At the r²SCAN level, NdRh3B (space group Pm-3m) shows a rms displacement along one axis at 298 K (Nd) of 0.069 Å, a rms displacement along one axis at 298 K (Rh) of 0.070 Å and a rms displacement along one axis at 298 K (B) of 0.079 Å.